- amorphous Ga-Zn oxide (Ga:Zn = 1:2), Zn atom (bonded to 3 O; to 4 O without the defect; 2.11 Å from the defect) at an O vacancy holding one H (charge -1; as H on metal; the missing O was bonded to 1 Ga and 3 Zn; nearest metals Zn at 1.3 Å, Ga at 1.7 Å, Zn at 2.0 Å, Zn at 2.1 Å and Zn at 3.2 Å): LAK on r²SCAN geometries (remark: such values missed their lab check; a learned potential made the glass; it may ionize in a larger cell; metals trap two of the electrons, and in HSE06 such forms are almost never as stable as charge +1) quadrupole coupling C_Q of ⁶⁷Zn 43.2 MHz
- bare Pd(111), ordered monolayer of the thiol C10H5F17S (R-SH → RS* + ½ H2, R = 1H,1H,2H,2H-perfluorodecyl), 2.54 molecules per nm², 1 per cell: BEEF-vdW on rev-vdW-DF2 geometries (remark: not checked against measurements; r2SCAN+rVV10's magnetism here may be an artefact) reaction energy per molecule (from the uncoated surface and the gas, negative if favourable) -1.94 eV, work function of the uncoated surface 5.47 eV
- Si2Cl6 on the Si-terminated IrSi(011) surface (axes b < a < c) with a precoverage of 19.1 Ir per nm², A = 1.57 nm²: r²SCAN+rVV10//rev-vdW-DF2 (remark: the same calculation in rev-vdW-DF2 missed its lab check on clean surfaces; the surface itself rearranges; it binds differently on the clean surface) change in adsorption energy from the clean surface (positive if weaker) -0.47 eV
- reaction Hf(NH3)CpCl3* → Hf(HCl)(NH2)CpCl2* on Hf/N-terminated HfN(100): RPBE//rev-vdW-DF2 (remark: an adsorbate's ring lies on the surface, and has nearly left its metal; the barrier may be far too high, as the path may not begin at the reactant's lowest pose; a reactant or product has no intact minimum; further bonds break past the saddle) activation barrier from the adsorbed reactant 1.81 eV